Formula & Symmetry & System & Theory & Remark & Result \\
\hline
3C-SiC & F$\bar{4}$3m, cubic & substitutional tungsten on the silicon site, net magnetization 0 μB (q = +2), 1 μB (q = +1) & DD-r2SCAN & from an extrapolated curve; such barriers missed their lab check, and real ones can be far lower & classical thermal barrier for electron capture from the 1D configuration-coordinate model, starting charge state +2 0.92 eV \\
Si-I & - & interstitial silicon paired with substitutional antimony, N↑ − N↓ equivalent to 0 μB at q = +1 and 1 μB at q = 0, higher-lying local minimum at q = +1 & r²SCAN & it has rearranged away from the named sites; one charge would lose its carrier to a band; such barriers missed their lab check, and real ones can be far lower & E$_{b}$,p (classical, CC diagram, q = 0 before capture) 0.04 eV; E$_{b}$ (Marcus), hole capture, q = 0 0.04 eV \\
monoclinic HfO$_{2}$ & P2$_{1}$/c, monoclinic & substitutional nitrogen on the oxygen site paired with substitutional nitrogen on the oxygen site, 3-fold Hf-coordinated O site (mean distance 2.08 Å) and 3-fold Hf-coordinated O site (mean distance 2.08 Å), total magnetic moment 2 μB for q = +2 and 1 μB for q = +1 & HISS & the spin is unsure; the host also self-traps holes; such barriers missed their lab check, and real ones can be far lower & E$_{b}$,p (classical, CC diagram, q = +1 before capture) 0.53 eV; E$_{b}$ (Marcus), hole capture, q = +1 0.54 eV \\
bixbyite In$_{2}$O$_{3}$ & Ia$\bar{3}$, cubic & substitutional technetium on the indium site, 6-coordinate In site, mean In–O bond length 2.19 Å, spin-only moments 2 μB (charge +2) and 3 μB (charge +1), charge +1 in a higher-lying local minimum & HISS & such barriers missed their lab check, and real ones can be far lower & classical thermal barrier for electron capture from the 1D configuration-coordinate model, starting charge state +2 0.02 eV; Marcus electron-capture barrier, q = +2 0.04 eV \\